Calculated properties

A Ga atom (neighbours O at 1.83, 1.85 and 1.87 Å; H at 1.55 Å; nearest metal Ga at 3.08 Å; 1.55 Å from the defect) at an O vacancy holding one H (charge -1; as H on metal; the missing O was bonded to 3 Ga and 1 Zn; nearest metals Ga at 1.6 Å, Ga at 1.7 Å, Ga at 2.3 Å, Zn at 2.6 Å and Ga at 3.4 Å) in gallium zinc oxide (amorphous, 5 Ga per 1 Zn) was studied in r2SCAN ΔSCF (remark: not checked against measurements; a learned potential made the glass; metals trap two of the electrons; without the cell's charged background, about 0.2 eV higher per unit of positive charge), where its Ga 2p core-level binding energy shift relative to the Ga average in the defect-free film equals -0.32 eV.